Computed values

CoIrAl$_{2}$O$_{8}$ in Immm, No. 71 was studied in LDA, where its DOS near E$_{F}$ (about ±0.4 eV) equals 0.466 states/eV per atom, its spin polarization near the Fermi level equals -14.20 % and its largest atomic spin magnetic moment equals 0.401 μ_B.
The (100) face of V$_{5}$Al in Cmmm, No. 65 (4.3 Å thick film) was studied in r2SCAN+D3(BJ)-ATM, where its surface formation energy equals 2.79 J m-2.
Within LDA, the (100) face of YNbIr$_{2}$Sb$_{2}$ in Pmn2$_{1}$, No. 31 (8.9 Å thick film) (remark: doubtful: it includes the strain energy of another functional's geometry) is found to have a surface formation energy of 1.77 J m-2.
The (010) surface of K5AuCl4 in C2/m (8.9 Å film) was studied in PET-OMat-S+D3(BJ) (machine-learned potential), where its surface formation energy equals 0.34 J m-2.
Within PET-MAD-S 1.6 (machine-learned potential), RuPdZnGa in F-43m, No. 216 is found to have an arithmetic mean of the Voigt and Reuss shear moduli of 89.63 GPa, a Young's modulus (Voigt–Reuss–Hill average) of 231.2 GPa, a stiffness matrix element C11 of 288.7 GPa, a stiffness matrix element C12 of 131.0 GPa, a stiffness matrix element C44 of 97.63 GPa and a Poisson's ratio (Voigt–Reuss–Hill average) of 0.290.
Within PBEsol, the (001) face of aluminum orthovanadate (AlVO$_{4}$) in C2/m, No. 12 (18.1 Å thick film) is found to have a computed band-gap energy of 2.18 eV.
Ti$_{3}$Pd$_{2}$PtGe$_{2}$Si in Amm2, No. 38 was studied in HSE06 (remark: doubtful: it includes the strain energy of another functional's geometry), where its formation energy equals -0.88 eV atom⁻¹.
Within LDA, Fe$_{6}$Co$_{4}$PtNi in P4mm, No. 99 (remark: doubtful: it includes the strain energy of another functional's geometry) is found to have a formation energy of 0.05 eV atom⁻¹.